DFT results

gaseous CoH(iPr-amd), name: (N,N'-diisopropylacetamidinato)hydridocobalt by ωB97M-V//ωB97X-D3(BJ) (remark: not a one-electron transition, so may not be a spectrum's first strong band) → contribution of cobalt 3d atomic orbitals to the molecular orbital that loses an electron on vertical ionization 93 %, rms radius of the hole orbital for vertical ionization 0.9 Å